DFT results

In3Se4 (space group R-3m), compare: mixture / LDA / volume in the local-density approximation 23.88 Å^3/atom / E_form calculated within the LDA -0.498 eV/atom